Simulation summary

ferroelectric orthorhombic ZrO₂, Coᵢ defect by HSE (remark: a lower state may be missing; less sure for a partly filled d or f shell; the host's gap may be too narrow; this method missed its lab check) → trap level E_t − E_v (+2/+3) 1.71 eV, trap depth E_c − E_t (+2/+3) 3.81 eV, trap level E_t − E_v (+1/+2) 2.88 eV, trap depth E_c − E_t (+1/+2) 2.65 eV, trap level E_t − E_v (0/+1) 4.24 eV, trap depth E_c − E_t (0/+1) 1.29 eV
baddeleyite-type HfO₂, Oᵢ defect, in its lowest form at each charge by DD-r2SCAN (remark: not checked against measurements) → trap level E_t − E_v (-2/0) 2.89 eV, pressure coefficient of the (0/-2) charge transition level with respect to the valence band edge 4 meV/GPa, linear pressure coefficient of E_CBM − ε(0/-2) 4 meV/GPa
adatom of H on the S face on free-standing monolayer WSSe (Janus 2H) by dielectric-dependent range-separated hybrid r2SCAN (remark: the same atoms are lower as another defect; such values missed their lab check) → trap level E_t − E_v (0/+1) 1.60 eV, trap depth E_c − E_t (0/+1) 1.16 eV, vacuum-referenced (+1/0) charge transition level -4.51 eV, trap level E_t − E_v (-1/0) 2.33 eV, trap depth E_c − E_t (-1/0) 0.44 eV, vacuum-referenced (0/-1) charge transition level -3.79 eV
interstitial Ni atom in amorphous hydrogenated silicon carbonitride, a-SiCN:H, containing 39 at.% H, mean over cells' lowest sites by DD-PBE0 on r2SCAN geometries (remark: not checked against measurements; the glass is a bond-switching model) → trap level E_t − E_v (0/+1) 2.85 eV
diamond cubic Si (space group Fd3̄m), Caᵢ defect, net spin 1 μB at charge +1 and 2 μB at charge 0 by DD-r2SCAN (remark: the spin is unsure; depends on the cell's size) → trap level E_t − E_v (0/+1) 1.06 eV, trap depth E_c − E_t (0/+1) 0.09 eV
wurtzite ZnO (space group P6₃mc), As_O defect by r2SCAN with HSE06 band edges (remark: an unsure finite-size correction; the host's gap may be too narrow; this method missed its lab check) → trap level E_t − E_v (+1/+3) 0.90 eV, trap depth E_c − E_t (+1/+3) 1.64 eV
cubic BP, C_P defect by HSE06 + a hydrogenic model with r2SCAN's band mass (remark: not checked against measurements) → trap level E_t − E_v (-1/0) 0.10 eV, trap depth E_c − E_t (-1/0) 1.86 eV
O interstitial defect in amorphous In₂O₃, at a site where it rests at charge 0 as a peroxide ion, with O bonded to In at 2.15 Å, In at 2.40 Å, and O bonded to In at 2.20 Å, In at 2.23 Å, In at 2.26 Å by r²SCAN (remark: a learned potential made the glass; not checked against measurements, and a related check on crystals missed; one site in one model) → trap level E_t − E_v (-2/0) 0.53 eV
ZnGaInO₄ (space group P2/m), Nᵢ defect, with its cations ordered, in its lowest form at each charge by HSE (remark: not checked against measurements) → trap level E_t − E_v (0/+2) 1.91 eV, pressure coefficient of the (+2/0) charge transition level with respect to the valence band edge -18 meV/GPa, linear pressure coefficient of E_CBM − ε(+2/0) 41 meV/GPa
β-Si3N4 (space group P63/m), Se on N's site, in its lowest form at each charge by HSE (remark: a doubtful state; its two charges lie on unlike sites or axes; not checked against measurements) → trap level E_t − E_v (-3/-1) 4.54 eV, pressure coefficient of the (-1/-3) charge transition level with respect to the valence band edge -28 meV/GPa, linear pressure coefficient of E_CBM − ε(-1/-3) 42 meV/GPa
ferroelectric NbLiO₃, As_Nb defect by r2SCAN with HSE06 band edges (remark: the host's gap is unsure; the carriers probably lie mostly on the host's atoms) → trap level E_t − E_v (-2/0) 3.67 eV, trap depth E_c − E_t (-2/0) 1.36 eV
Pb2ZrTiO6 (space group R3m), H on O's site, on the 9b site with 1 Ti + 1 Zr neighbours at a mean 2.05 Å by r2SCAN with HSE06 band edges + a polaron self-interaction correction (remark: a charge may not be stable; the host's gap is unsure; the carriers probably lie mostly on the host's atoms; this method missed its lab check) → trap level E_t − E_v (0/+1) 3.23 eV, trap depth E_c − E_t (0/+1) 0.65 eV
cubic BAs (space group F4̄3m), Mgᵢ defect by r2SCAN with HSE06 band edges (remark: a lower state may be missing) → trap level E_t − E_v (+1/+2) 1.59 eV, trap depth E_c − E_t (+1/+2) 0.24 eV
isolated germanium adatom on an unsupported 2H-MoS₂ monolayer by dielectric-dependent range-separated hybrid r2SCAN (remark: such values missed their lab check) → trap level E_t − E_v (-1/0) 2.95 eV, trap depth E_c − E_t (-1/0) -0.20 eV, vacuum-referenced (0/-1) charge transition level -3.71 eV
Si on an outer site of N in free-standing monolayer WSi2N4 by rev-vdW-DF2 (remark: a shallow level, mostly set by the cell's size; depends on the cell's size; such values missed their lab check) → trap level E_t − E_v (-1/0) 0.38 eV, trap depth E_c − E_t (-1/0) 1.70 eV, vacuum-referenced (0/-1) charge transition level -4.97 eV
alpha-Al₂O₃ (space group R3̄c), Sc_Al defect by DD-RSH-CAM (remark: less sure for a partly filled d or f shell; a charge may not be stable; the host's gap may be too wide) → trap level E_t − E_v (-4/-2) 9.88 eV, trap depth E_c − E_t (-4/-2) 0.10 eV
ordered Ge₀.₂₅Si₀.₇₅ (space group P4̄m2), Pt_Si defect, an ordered alloy, on the 1c site with 4 Si neighbours at a mean 2.36 Å by HSE (remark: spin-orbit coupling matters here, and is left out; less sure for a partly filled d or f shell; this method missed its lab check) → trap level E_t − E_v (0/+1) 0.22 eV, trap depth E_c − E_t (0/+1) 0.71 eV, trap level E_t − E_v (-1/0) 0.68 eV, trap depth E_c − E_t (-1/0) 0.25 eV
cubic Y₂O₃ (space group Ia3̄), Sn_Y defect, on the 8a site with 6 O neighbours at a mean 2.28 Å by HSE (remark: a charge may not be stable; the carriers may be the host's own; the host's gap may be too narrow; this method missed its lab check) → trap level E_t − E_v (-3/-1) 5.37 eV, trap depth E_c − E_t (-3/-1) 0.29 eV
ordered Hf₀.₅Zr₀.₅O₂ (space group P1̄), Siᵢ defect, an ordered alloy by r2SCAN with HSE06 band edges (remark: a lower state may be missing; the host's gap may be too narrow) → trap level E_t − E_v (0/+2) 4.22 eV, trap depth E_c − E_t (0/+2) 1.16 eV
rutile TiO₂, Mnᵢ defect by r2SCAN with HSE06 band edges (remark: a lower state may be missing; less sure for a partly filled d or f shell; a charge may not be stable; the host's gap is unsure) → trap level E_t − E_v (+4/+6) 0.29 eV, trap depth E_c − E_t (+4/+6) 3.08 eV
substitutional Ti on the S site in freestanding 1T-SnS₂ monolayer by r2SCAN+rVV10 + SOC (remark: the same atoms are lower as another defect; an unsure charge correction; such values missed their lab check) → trap level E_t − E_v (+1/+2) 0.51 eV, trap depth E_c − E_t (+1/+2) 1.44 eV, vacuum-referenced (+2/+1) charge transition level -6.60 eV
monoclinic Ga₂O₃, As_O defect, on the O site with 3 Ga neighbours at a mean 1.91 Å, net spin 1 μB at charge 0 and 0 μB at charge -1 by r²SCAN (remark: one charge is never the lowest (negative U); this method missed its lab check) → trap level E_t − E_v (-1/0) 2.10 eV, trap depth E_c − E_t (-1/0) 0.92 eV
added Cu atom in a-La₂Hf₂O₇, mean over cells' lowest sites by r2SCAN+rVV10 on r2SCAN geometries (remark: not checked against measurements; a learned potential made the glass) → trap level E_t − E_v (+1/+2) 1.12 eV, trap level E_t − E_v (-1/+1) 3.03 eV
rhombohedral YOF (space group R-3m), As on F's site by HSE (remark: the host's gap may be too narrow) → trap level E_t − E_v (+2/+4) 2.80 eV, trap depth E_c − E_t (+2/+4) 3.83 eV, trap level E_t − E_v (-1/0) 4.04 eV, trap depth E_c − E_t (-1/0) 2.59 eV, trap level E_t − E_v (-2/-1) 4.33 eV, trap depth E_c − E_t (-2/-1) 2.30 eV
added Al atom in a-MgSiO₃, mean over cells' lowest sites by DD-PBE0 on r2SCAN geometries (remark: not checked against measurements; a learned potential made the glass; a charge between them is left out, as it didn't stay on the guest) → trap level E_t − E_v (+1/+3) 5.23 eV
BN (space group F4̄3m), Naᵢ defect by DD-RSH-CAM (remark: the carriers may be the host's own; a lower state may be missing; this method missed its lab check) → trap level E_t − E_v (0/+1) 5.27 eV, trap depth E_c − E_t (0/+1) 1.27 eV
Se substituting for S in free-standing monolayer GaS by HSE (remark: the defect holds the carrier little better than the perfect sheet does; such values missed their lab check) → trap level E_t − E_v (0/+1) -0.28 eV, trap depth E_c − E_t (0/+1) 3.52 eV, vacuum-referenced (+1/0) charge transition level -7.06 eV, trap level E_t − E_v (-2/0) 3.89 eV, trap depth E_c − E_t (-2/0) -0.65 eV, vacuum-referenced (0/-2) charge transition level -2.89 eV
alpha-AlF₃ (space group R3̄c), Fe_Al defect by DD-RSH-CAM (remark: less sure for a partly filled d or f shell; the host's gap may be too wide; this method missed its lab check) → trap level E_t − E_v (-1/0) 10.39 eV, trap depth E_c − E_t (-1/0) 5.13 eV
zinc-blende InAs, Pdᵢ defect by HSE (remark: a lower state may be missing; spin-orbit coupling matters here, and is left out; less sure for a partly filled d or f shell; a charge may not be stable; this method missed its lab check) → trap level E_t − E_v (0/+1) 0.06 eV, trap depth E_c − E_t (0/+1) 0.36 eV
zinc-blende GaP, Clᵢ defect by HSE (remark: a lower state may be missing; this method missed its lab check) → trap level E_t − E_v (-1/+1) 1.61 eV, trap depth E_c − E_t (-1/+1) 0.65 eV
4H-SiC, Ru_C defect, on the 2a site with 4 Si neighbours at a mean 1.89 Å by r2SCAN with HSE06 band edges (remark: less sure for a partly filled d or f shell; the host's gap may be too narrow) → trap level E_t − E_v (+1/+2) 0.63 eV, trap depth E_c − E_t (+1/+2) 2.51 eV, trap level E_t − E_v (0/+1) 0.95 eV, trap depth E_c − E_t (0/+1) 2.19 eV
CuAu-I ordered In₀.₅Ga₀.₅As (space group P4̄m2), (V_In–Hᵢ) defect complex, an ordered alloy, in its lowest form at each charge by HSE (remark: not checked against measurements) → trap level E_t − E_v (-1/0) 0.06 eV, pressure coefficient of the (0/-1) charge transition level with respect to the valence band edge 26 meV/GPa, linear pressure coefficient of E_CBM − ε(0/-1) 77 meV/GPa